Sc5P4O [I4, No. 79], vanadium atom occupying a Sc lattice site (13-fold site), site fraction 1/15 by DFT (r2SCAN) => D(E) averaged from about 0.4 eV below to about 0.4 eV above E_F 0.204 states/eV per atom, near-E_F spin polarization 10.74 %, total spin magnetic moment of the cell 2.447 μ_B, maximum atom-resolved spin moment 2.173 μ_B